Computed values

GaLaBaS₄ in P2₁/m, conduction-band electrons by r2SCAN+SOC → Seebeck coefficient at 300 K (doping 1e+18 per cm³) -447 μV/K, Seebeck coefficient at 300 K (doping 1e+19 per cm³) -254 μV/K, Seebeck coefficient at 300 K (doping 1e+20 per cm³) -92 μV/K, Seebeck coefficient at 300 K (doping 1e+21 per cm³) -21 μV/K